Compound  Theory  Remark  Result
isomerization of the cyclic adsorbate cyclo[C(CH2CH3)(O)CHCCCH]* to ring-opened CH3CH2C(O)CHCCCH* on Ir(100)  harmonic transition-state theory on rev-vdW-DF2  this method missed its lab check on barriers  log10(k$_{f}$/s⁻¹) at 200 °C 3.6; log10(k$_{f}$/s⁻¹) at 300 °C 5.4; log10(k$_{f}$/s⁻¹) at 400 °C 6.6; lg(k$_{rev}$/s⁻¹) at 300 °C 0.4
CHNH* → HCN* + H* step on the (101) face of Al/Cu-terminated θ-CuAl$_{2}$  harmonic transition-state theory on RPBE//rev-vdW-DF2  -  log10(k$_{f}$/s⁻¹) at 200 °C 0.4; log10(k$_{f}$/s⁻¹) at 300 °C 2.6; log10(k$_{f}$/s⁻¹) at 400 °C 4.2; common logarithm of the rate constant of the back reaction in s⁻¹ per site, at 300 °C and unit coverages 4.3
the reaction cyclo[C(CH2CH3)(SiH3)CHCHCHCH]* → (EtCp)* + SiH3* on Ni/Si-terminated NiSi(010) (axes b < a < c)  harmonic transition-state theory on rev-vdW-DF2  this method missed its lab check on barriers  log10(k$_{f}$/s⁻¹) at 200 °C 0.0; log10(k$_{f}$/s⁻¹) at 300 °C 2.4; log10(k$_{f}$/s⁻¹) at 400 °C 4.1; log10 γ at 300 °C, γ = reaction probability per gas-surface collision 0.0
dissociation of adsorbed SiF$_{2}$CH$_{3}$ into adsorbed SiFCH$_{3}$ and F on Mo/Si-terminated tetragonal MoSi$_{2}$(110)  harmonic transition-state theory on rev-vdW-DF2  this method missed its lab check on barriers  log10(k$_{f}$/s⁻¹) at 200 °C 6.5; log10(k$_{f}$/s⁻¹) at 300 °C 7.6; log10(k$_{f}$/s⁻¹) at 400 °C 8.4; common logarithm of the rate constant of the back reaction in s⁻¹ per site, at 300 °C and unit coverages 11.6